Computed values

Si vacancy near the interface of SiO2 on 4H-SiC(11-20), on the 4H-SiC side, 6.8 Å from interface 2, site with 4 C nearest neighbors | hybrid DFT (HSE06) (remark: one site in one model; the defect moves or rebonds away from this site; this method missed its lab check; includes rebonding) | optical transition level for charge 0 → -1 above EV of 4H-SiC 2.96 eV | relaxation energy after the vertical transition from charge 0 to -1 0.86 eV | optical transition level for charge -1 → 0 above EV of 4H-SiC 1.04 eV | relaxation energy after the vertical transition from charge -1 to 0 1.06 eV | ΔQ (0/-1) 9.7 amu^½ Å